DFT results

Rb2GeBr2I2 [I4/mmm], (100) surface, 13.6 Å film / DFT (r2SCAN) / valence band maximum below the vacuum level: 5.17 eV
Al1 Cd2 Li1 Se4 [No. 82], neutral Li antisite on the Cd site (site 2 of 2), 40-atom supercell / DFT (PBEsol) / mean outward NN displacement Δr around the defect: -0.090 Å / greatest distance moved by any host atom: 0.100 Å
Ba1 Se4 Ti1 Zn1 [No. 125] / DFT (PBEsol) (remark: without LO-TO splitting) / highest-frequency Γ mode without LO–TO splitting: 349 cm^-1
Br5 Cs2 Li1 Na2 [No. 12] / DFT (r2SCAN) / enthalpy of formation: -1.93 eV atom⁻¹
Zr4GaPN2 [P-6m2] / DFT (PBEsol) / enthalpy of formation: -1.46 eV atom⁻¹
Sr2Pd3CuZn4 [P-4m2], Au substituting for Zn (site 3 of 3), 25% Au / optB88-vdW / DOS within ~0.4 eV of EF: 0.346 states/eV per atom
S7 Y5 [No. 12], neutral native S interstitial, 36-atom supercell, S-rich conditions / DFT (r2SCAN) / formation energy E_f: -0.67 eV
Bi1 Ca2 Pd3 [No. 166] / rev-vdW-DF2 / K0: 79 GPa
Se1 Zn1 [No. 59], (010) slab, slab thickness = 12.3 Å / WC (remark: doubtful: it includes the strain energy of another functional's geometry) / γ_surf: 0.28 J m⁻² [expt.: Se1 Zn1 (F-43m): surface energy 0.6 J/m² ((110) face, fracture energy, fracture experiments)]
Al4 Cu1 Pt1 [No. 12] / HSEsol / DOS within ~0.4 eV of EF: 0.289 states/eV per atom
C2 Hf3 Sn2 Zr1 [No. 156], (11-20) slab, slab thickness = 6.6 Å / DFT (PBEsol) / DOS within ~0.2 eV of EF: 0.663 states/eV per atom
K2ScTlI6 [R3], neutral I vacancy (site 2 of 2), 30-atom cell / DFT (LDA) / computed widest DOS gap near the Fermi level EF: 2.321 eV / computed E_gap (HOMO-LUMO): 0.000 eV
Ag2HgBr4 [I-42m], (101) surface, 5.4 Å film / TASK / valence band maximum below the vacuum level: 6.67 eV
Sc4RuCo [I422], (100) surface, 15.6 Å film / hybrid DFT (HSE06) / DOS within ~0.2 eV of EF: 0.623 states/eV per atom
Nb1 Ni1 Ti1 [No. 46], (010) slab, slab thickness = 9.1 Å / DFT (r2SCAN) / γ_surf: 2.45 J m⁻²
Pt2 Te1 [No. 194] / DFT (r2SCAN) / a: 3.919 Å / unit-cell edge length c: 8.826 Å
Cd3 Hg1 S2 Te2 [No. 38], Au atom occupying a Cd lattice site (site 1 of 2), 1 in every 12 substituted / hybrid DFT (HSE06) / computed E_gap (HOMO-LUMO): 0.000 eV
Ca2ZnSn [P4/mmm], neutral Ca interstitial, 32-atom cell / DFT (PBEsol) / DOS within ~0.4 eV of EF: 0.485 states/eV per atom
Ca1 Ir3 Ti2 [No. 123] / PET-MAD-S 1.6 (machine-learned potential) / K0: 147 GPa
Ag3 Na1 Te4 Ti1 [No. 215], Mg atom occupying an Ag lattice site, 1 in every 12 substituted / MS1 (remark: doubtful: it includes the strain energy of another functional's geometry) / energy of substitution: -0.67 eV
Ca1 Mg4 O6 Sr1 [No. 12] / SevenNet-l3i5 (machine-learned potential) / arithmetic mean of the Voigt and Reuss shear moduli: 63.07 GPa / Hill-averaged Young's modulus: 159.2 GPa / maximum zone-centre vibrational frequency of the computational cell: 564.5 cm^-1 / Poisson's ratio (Voigt–Reuss–Hill average): 0.262 / longitudinal sound velocity vl (polycrystalline): 7.325 km/s / polycrystalline transverse sound velocity: 4.158 km/s
Rb2CaZnF6 [Fm-3m], neutral F vacancy, 40-atom cell / DFT (r2SCAN) / total magnetic moment per cell: 1 μB / largest atomic spin magnetic moment: 0.113 μB
Cr2CoB2 [P4/mbm], (101) surface, 9.1 Å film / DFT (r2SCAN) / DOS within ~0.2 eV of EF: 0.534 states/eV per atom / spin polarization near the Fermi level: 47.44 %
scheelite-type BaWO4, Cs atom occupying a Ba lattice site, 1 in every 4 substituted / DFT (r2SCAN) / total magnetic moment per cell: 1 μB / largest atomic spin magnetic moment: 0.122 μB
InGaS2 [I4/mcm] / DFT (PBEsol) (remark: doubtful) / 589 nm extinction coefficient: 0.345
Ge1 O4 Zr1 [No. 14], (010) slab, slab thickness = 4.7 Å / MACE-MPA-0 (machine-learned potential) / γ_surf: 0.88 J m⁻²
Ba1 Pt3 [No. 166], (11-20) slab, slab thickness = 6.8 Å / DFT (r2SCAN) / computed band gap: 0.00 eV
Al1 Ga1 Li2 Te4 [No. 7] / optB88-vdW (remark: doubtful: it includes the strain energy of another functional's geometry) / enthalpy of formation: -0.71 eV atom⁻¹
Al5 Ga2 N7 [No. 44], O atom occupying a N lattice site (site 2 of 4), 7.14% O substitution / HSE12s (remark: doubtful: a hybrid seldom loses a moment, so this one has probably kept a false state from its start) / computed widest DOS gap near the Fermi level EF: 3.458 eV / computed E_gap (HOMO-LUMO): 0.000 eV / total magnetic moment per cell: 0.000 μB / largest atomic spin magnetic moment: 0.000 μB
Zr4PtCu, (100) film, about 10 Å thick, with Hf for the outermost Zr / hybrid DFT (HSE06) / computed band gap: 0.00 eV
MnNiN2 [I-42d], Cu substituting for Ni, 1 in 8 / DFT (LDA) / DOS within ~0.4 eV of EF: 0.698 states/eV per atom
Be3ZnS2Se2 [Cmm2], neutral Zn interstitial, 32-atom cell / vdW-DF-cx / computed widest DOS gap near the Fermi level EF: 1.264 eV / computed E_gap (HOMO-LUMO): 1.264 eV